WLiRbO₄ (No. 82), under uniaxial strain of -3.6% in the [001] direction; PET-OMAD-S (machine-learned potential); lowest optical phonon frequency at Γ (imaginary shown as negative): 80.45 cm⁻¹
LiSeO3F (C2/m), on the lattice of LiSO3F; rVV10; lowest optical phonon frequency at Γ (imaginary shown as negative): 46.79 cm⁻¹